First-principles data

Sr2OI2 (Ibam, No. 72) was studied in r2SCAN, where its net magnetization equals 0.0 μ_B/atom.